Computed values

When W substituting for Sn in Cu2ZnSnS4 (space group I-42m) (1 in 5) is calculated with optB86b-vdW, the net spin magnetic moment per cell is 1.923 Bohr magnetons and the largest on-site spin moment is 1.292 Bohr magnetons. We ran optPBE-vdW on a neutral nitrogen vacancy (VN) (next to 3 Al and 1 Ga) in Al6GaBN8 (space group F-43m) (supercell of 32 atoms) (remark: doubtful: the moment doesn't fit the electron count, so bands are partly filled on this k-mesh) and found that its net spin magnetic moment per cell is 0.888 Bohr magnetons and its largest on-site spin moment is 0.117 Bohr magnetons. We ran PBEsol on titanium at the lanthanum position (TiLa) in LiLa2FeO6 (lithium lanthanum iron oxide) (space group R-3) (1 in every 8 substituted) (remark: not the ground state) and found that its net spin magnetic moment per cell is 11 Bohr magnetons and its largest on-site spin moment is 2.062 Bohr magnetons. We ran PBEsol on zirconium at the silver position (ZrAg) in chalcopyrite silver gallium telluride (1 in every 8 substituted) (remark: doubtful: the moment doesn't fit the electron count, so bands are partly filled on this k-mesh) and found that its net spin magnetic moment per cell is 1.658 Bohr magnetons and its largest on-site spin moment is 0.622 Bohr magnetons. We ran r²SCAN on cobalt at the zinc position (CoZn) in ZnSr2Te2F2 (space group P-4m2) (1 in every 4 substituted) and found that its net spin magnetic moment per cell is 3 Bohr magnetons and its largest on-site spin moment is 2.377 Bohr magnetons. We ran DD-PBE0 on antimony at the selenium position (SbSe) (site 1 of 2) in Sn3S4Se2 (space group P3m1) (Sb doping level: 12.5%) (remark: doubtful) and found that its net spin magnetic moment per cell is 1 Bohr magnetons and its largest on-site spin moment is 0.322 Bohr magnetons. When cadmium at the copper position (CdCu) (site 1 of 2) in Cu2NiSnO4 (copper nickel tin oxide) (space group P2/m) (1 in every 8 substituted) is calculated with PBEsol (remark: doubtful: the moment doesn't fit the electron count, so bands are partly filled on this k-mesh), the net spin magnetic moment per cell is 7.724 Bohr magnetons and the largest on-site spin moment is 1.499 Bohr magnetons. When a neutral oxygen vacancy (VO) (site 3 of 4) in SrCaU2O8 (strontium calcium uranium oxide) (space group P2/m) (supercell of 24 atoms) is calculated with B3PW91, the net spin magnetic moment per cell is 2 Bohr magnetons and the largest on-site spin moment is 1.036 Bohr magnetons.